DFT-HSE06 gives InMgNiRh (Pmmm) (remark: doubtful: the cell and its end members may not have kept one structure) an alloy formation enthalpy from the P4/mmm parent compounds RhNiMg2 and RhNiIn2 of -83.01 meV atom⁻¹.